Calculated properties

| Compound | Space group | System | Method | Energy relative to the unstrained structure [meV atom⁻¹] | Average in-plane normal stress (+ tensile, − compressive) [GPa] |
|---|---|---|---|---|---|
| Ba2Cu2PSb | P-6m2 | +3% biaxial strain in the (0001) plane, other dimensions held | PET-OMAD-S (machine-learned potential) | 18.29 | 3.610 |